Simulation summary

At the PBEsol ΔSCF on r2SCAN+rVV10 geometries level, a surface O atom (bonded to H and Zr; accepting an H bond from O; 0.4 Å above the adsorbate-free surface's top heavy atom) beside reacted dicobalt hexacarbonyl tert-butylacetylene (rearranged) on hydroxylated (-111) surface of monoclinic ZrO2 with 4.5 bridging OH groups per nm² (adsorbate coverage of 0.75 per nm²) (remark: its lab check passed, but had no case like this; other products may be lower) shows an O 1s BE (vs. E_vac of the adsorbate-free surface, one-point calibration to experiment) of 535.29 eV and an O 1s binding energy shift relative to the substrate peak of 0.46 eV.
At the r2SCAN ΔSCF on r2SCAN+rVV10 geometries level, a surface O atom (bonded to 3 La, and to N of the adsorbate; 0.6 Å above the adsorbate-free surface's top heavy atom) beside reacted NF3 (split into NO (with O from the slab, on La and O) and 3 × F (on La)) on bare hexagonal La2O3(0001) (coverage 0.83 per nm²) (remark: its lab check passed, but had no case like this; other products may be lower; a little less sure, as it converged slowly) shows an O 1s BE (vs. E_vac of the adsorbate-free surface, one-point calibration to experiment) of 536.78 eV.
At the r2SCAN ΔSCF on r2SCAN+rVV10 geometries level, a surface O atom (bonded to 3 Al, and to Hf of the adsorbate; 1.8 Å below the adsorbate-free surface's top heavy atom) beside intact adsorbed Hf(OEt)4 on OH-terminated amorphous Al2O3 (7.2 OH nm⁻²) (adsorbate coverage of 0.45 per nm²) (remark: its lab check passed, but had no case like this; one small patch, and a learned potential made the glass; the surface is metastable, as it has a lower form; a bond of the surface opens) shows an O 1s BE (vs. E_vac of the adsorbate-free surface, one-point calibration to experiment) of 535.65 eV, an O 1s binding energy shift relative to the substrate peak of -0.38 eV, an initial-state contribution to the O 1s core-level shift relative to the substrate peak of -0.34 eV and a relaxation contribution to the O 1s chemical shift with respect to the substrate peak of -0.04 eV.
According to HSE06 ΔSCF on r2SCAN+rVV10 geometries, an O atom (in CH3O3Zn; bonded to C, O and Zn) of the adsorbed product of the step O-ZnMe* + O3 → O-Zn(OOOMe)* (earlier: ZnMe2 binds at O-H and loses Me as CH4) on low-cristobalite SiO2 (101) facet terminated by single silanols at 4.9/nm² (adsorbate coverage of 0.61 per nm²) (remark: its lab check passed, but had no case like this; the product may have lower forms; less sure, as electrons probably drifted into a level that the hole pulls down) has an O 1s BE (vs. E_vac of the adsorbate-free surface, one-point calibration to experiment) of 539.89 eV and an O 1s binding energy shift relative to the substrate peak of 1.94 eV.
According to r2SCAN ΔSCF on r2SCAN+rVV10 geometries, an O atom (bonded to H and C, and to Si of the surface) of intact adsorbed tBuOH on clean NiSi(010) (Pnma setting, b the shortest axis) (adsorbate coverage of 0.89 per nm²) (remark: its lab check passed, but had no case like this; the thin slab distorts; the surface is metastable, as it has a lower form) has an O 1s core-level binding energy relative to E_F (calibrated against one experimental peak) of 533.67 eV.
According to RPBE ΔSCF on r2SCAN+rVV10 geometries, an O atom (bonded to H and P; donating an H bond to O; one of 2 alike) of intact adsorbed BuPO3H2 on O(2×2)/Ru(0001) surface with hcp-site O at 1/4 ML coverage (adsorbate coverage of 0.57 per nm²) (remark: its lab check passed, but had no case like this) has an O 1s core-level binding energy relative to E_F (calibrated against one experimental peak) of 532.71 eV.
According to PBEsol ΔSCF on r2SCAN+rVV10 geometries, a surface O atom (bonded to Cu, and to C and Al of the adsorbate; 1.1 Å above the adsorbate-free surface's top heavy atom) beside reacted AlMe2(OiPr) (split into C4H10AlO (on Cu and O) and CH3 (on O)) on bare Cu2O(111) (coverage 0.81 per nm²) (remark: its lab check passed, but had no case like this; another termination may be more stable; the surface is metastable, as it has a lower form; includes a rearrangement of the slab; other products may be lower) has an O 1s BE (vs. E_vac of the adsorbate-free surface, one-point calibration to experiment) of 537.21 eV and an O 1s binding energy shift relative to the substrate peak of 1.20 eV.
According to PBEsol ΔSCF on r2SCAN+rVV10 geometries, an O atom (bonded to C and Si, and to Si of the surface; O-C 1.45 Å, O-Si 1.99 Å, O-surface Si 1.65 Å) of intact adsorbed Si(OEt)4 on bare (0001) face of beta-Si3N4 (adsorbate coverage of 0.67 per nm²) (remark: its lab check passed, but had no case like this; the surface is metastable, as it has a lower form; partly dissociated, with a bond stretched by over 18%) has an O 1s BE (vs. E_vac of the adsorbate-free surface, one-point calibration to experiment) of 538.67 eV.
At the HSE06 ΔSCF on r2SCAN+rVV10 geometries level, an O atom (bonded to H and C, and to Hf of the surface; donating an H bond to O) of intact adsorbed EtOH on monoclinic HfO2 with a fluorinated (001) face carrying bridging fluorine at an areal density of 7.6 nm⁻² (adsorbate coverage of 0.95 per nm²) (remark: its lab check passed, but had no case like this; one of several forms of this termination; the surface is metastable, as it has a lower form) shows an O 1s BE (vs. E_vac of the adsorbate-free surface, one-point calibration to experiment) of 539.17 eV and an O 1s binding energy shift relative to the substrate peak of 2.69 eV.
According to r2SCAN ΔSCF on r2SCAN+rVV10 geometries, an O atom (bonded to H and C, and to Zn of the surface; donating an H bond to O) of intact adsorbed HCOOH on hydroxylated wurtzite ZnO(0001) surface with 5.6 OH per nm² in bridge sites (adsorbate coverage of 0.92 per nm²) (remark: the slab has an unscreened polarization field; the slab's own field lowers the top's lines by roughly 0.2 eV against the substrate's; at best metastable, as a reacted form is lower; a bond of the surface opens) has an O 1s BE (vs. E_vac of the adsorbate-free surface, one-point calibration to experiment) of 535.82 eV, an O 1s binding energy shift relative to the substrate peak of 2.54 eV and an initial-state contribution to the O 1s core-level shift relative to the substrate peak of 1.26 eV.
At the PBEsol ΔSCF on r2SCAN+rVV10 geometries level, a surface O atom (bonded to H and Ga, and to In of the adsorbate; donating an H bond to O; 1.5 Å below the adsorbate-free surface's top heavy atom) beside intact adsorbed In(NMe2)3 on amorphous InGaZnO4 with 6.9 OH per nm² (coverage 0.86 per nm²) (remark: its lab check passed, but had no case like this; one small patch, and a learned potential made the glass; the surface is metastable, as it has a lower form) shows an O 1s BE (vs. E_vac of the adsorbate-free surface, one-point calibration to experiment) of 536.09 eV and an O 1s binding energy shift relative to the substrate peak of 1.45 eV.
According to RPBE ΔSCF on r2SCAN+rVV10 geometries, an O atom (in C11H10Co2O5; bonded to C; O-C 1.18 Å) of the adsorbed product of the step CCTBA → CO* + C11H10Co2O5* (CCTBA dissociates at its Co-C bond) on adsorbate-free Co(0001) (adsorbate coverage of 1.19 per nm²) (remark: its lab check passed, but had no case like this; the product may have lower forms) has an O 1s core-level binding energy relative to E_F (calibrated against one experimental peak) of 531.17 eV.
At the HSE06 ΔSCF on r2SCAN+rVV10 geometries level, a surface O atom (bonded to 3 Ga; 0.1 Å above the adsorbate-free surface's top heavy atom) beside reacted TaCl5 (split into Cl4Ta (on Ga and O) and Cl (on Ga)) on bare β-Ga2O3(010) (coverage 0.73 per nm²) (remark: its lab check passed, but had no case like this; the surface is metastable, as it has a lower form; other products may be lower) shows an O 1s BE (vs. E_vac of the adsorbate-free surface, one-point calibration to experiment) of 536.36 eV and an O 1s binding energy shift relative to the substrate peak of 0.07 eV.
According to PBEsol ΔSCF on r2SCAN+rVV10 geometries, an O atom (in Cl4MoO; bonded to Mo, and to Ta of the surface) of reacted MoOCl4 (split into Cl4Mo (on N and Ta) and O (on Ta)) on bare cubic TaN(100), distorted (coverage 0.65 per nm²) (remark: its lab check passed, but had no case like this; the thin slab distorts; the surface is metastable, as it has a lower form; the slab is probably too thin, so it may be 0.4 eV off; other products may be lower) has an O 1s core-level binding energy relative to E_F (calibrated against one experimental peak) of 530.41 eV.
At the RPBE ΔSCF on r2SCAN+rVV10 geometries level, an O atom (bonded to C and Ti, and to Ir of the surface; one of 3 alike) of intact adsorbed Ti(OMe)4 on Ir(111), with a quarter layer of O in fcc hollows (2×2) (coverage 0.98 per nm²) (remark: its lab check passed, but had no case like this; a bond of the surface opens) shows an O 1s core-level binding energy relative to E_F (calibrated against one experimental peak) of 530.83 eV.
At the r2SCAN ΔSCF level, an O atom (bonded to 3 Al at 1.73 to 1.82 Å; 2.7 Å from the defect's centre; 3.8 Å into the amorphous Al2O3 from the electrode's outer plane) at interstitial O (1.9 Å into the amorphous Al2O3 from the electrode's outer plane) in a stack of amorphous Al2O3 sandwiched between TiN(001) electrodes (remark: atoms' shifts narrowly missed their lab check; one small model of the interface; the stack has a lower, rebuilt form; includes a wider rearrangement of the stack; the oxide's binding energies are probably too high) shows a Fermi-level-referenced O 1s binding energy (calibrated with one measured line) of 532.57 eV.
At the r2SCAN ΔSCF on r2SCAN+rVV10 geometries level, a surface O atom (bonded to 3 Ti; 0.2 Å below the adsorbate-free surface's top heavy atom) beside the adsorbed product of the step O-H* + AlMe3 → O-AlMe2* + CH4 on (111)-oriented TiN with O on every N site of the next growth layer and H attached to one of every three such O atoms (adsorbate coverage of 1.08 per nm²) (remark: its lab check passed, but had no case like this; an idealized termination; the product may have lower forms) shows an O 1s core-level binding energy relative to E_F (calibrated against one experimental peak) of 530.10 eV.
At the r2SCAN ΔSCF level, an added O atom (bonded to 2 Hf at 2.10 to 2.29 Å and 3 Mo at 2.19 to 2.27 Å; 1.5 Å outside the electrode's outer plane) at interstitial O (1.5 Å outside the electrode's outer plane) in a stack of m-HfO2(010) between Mo(110) electrodes (remark: atoms' shifts narrowly missed their lab check; one small model of the interface; the oxide's binding energies are probably too high) shows a Fermi-level-referenced O 1s binding energy (calibrated with one measured line) of 531.37 eV.
At the PBEsol ΔSCF on r2SCAN+rVV10 geometries level, a surface O atom (bonded to 2 H; donating an H bond to Cl, donating an H bond to O; 0.4 Å below the adsorbate-free surface's top heavy atom) beside reacted HCl (split into Cl (on Ge) and H2O (with OH from the slab, with no bond to the surface)) on dimerized Ge(100) (2×1) fully covered by OH/H pairs, one per dimer, with the OH groups in line along one side of the row (adsorbate coverage of 0.78 per nm²) (remark: other products may be lower) shows an O 1s BE (vs. E_vac of the adsorbate-free surface, one-point calibration to experiment) of 536.70 eV.
According to PBEsol ΔSCF on r2SCAN+rVV10 geometries, a surface O atom (bonded to H and Si, and to Hf of the adsorbate; donating an H bond to N; 0.1 Å above the adsorbate-free surface's top heavy atom) beside intact adsorbed Hf(NEtMe)4 on dimerized Si(100) (2×1) fully covered by OH/H pairs, one per dimer, with the OH groups in line along one side of the row (adsorbate coverage of 0.42 per nm²) (remark: its lab check passed, but had no case like this; the surface is metastable, as it has a lower form; at best metastable, as a reacted form is lower) has an O 1s BE (vs. E_vac of the adsorbate-free surface, one-point calibration to experiment) of 535.97 eV.
According to PBEsol ΔSCF on r2SCAN+rVV10 geometries, a surface O atom (bonded to H and Ga, and to In of the adsorbate; donating an H bond to O; level with the adsorbate-free surface's top heavy atom; one of 2 alike) beside the adsorbed product of the step O-H* + InMe3 → O-InMe2* + CH4 on GaN(0001) slab with a mixed top termination of 75% Ga–OH and 25% Ga–H2O (adsorbate coverage of 0.95 per nm²) (remark: its lab check passed, but had no case like this; the slab has an unscreened polarization field; the surface is metastable, as it has a lower form; the slab's own field lowers the top's lines by roughly 0.2 eV against the substrate's; the product may have lower forms) has an O 1s BE (vs. E_vac of the adsorbate-free surface, one-point calibration to experiment) of 536.47 eV.
According to r2SCAN ΔSCF on r2SCAN+rVV10 geometries, an O atom (bonded to C and Ti, and to Ti of the surface; one of 2 alike) of intact adsorbed Ti(OiPr)4 on bare C54-TiSi2(001) (coverage 0.64 per nm²) (remark: its lab check passed, but had no case like this; the thin slab distorts; the surface is metastable, as it has a lower form) has an O 1s core-level binding energy relative to E_F (calibrated against one experimental peak) of 531.32 eV.
According to HSE06 ΔSCF on r2SCAN+rVV10 geometries, a surface O atom (bonded to H and Ti, and to Al of the adsorbate; donating an H bond to O; level with the adsorbate-free surface's top heavy atom) beside intact adsorbed AlMe3 on hydroxylated anatase TiO2 (001) facet with 4.7 singly coordinated OH groups per nm² (adsorbate coverage of 0.78 per nm²) (remark: its lab check passed, but had no case like this; the real surface's full reconstruction is left out; at best metastable, as a reacted form is lower) has an O 1s BE (vs. E_vac of the adsorbate-free surface, one-point calibration to experiment) of 536.87 eV and an O 1s binding energy shift relative to the substrate peak of 1.11 eV.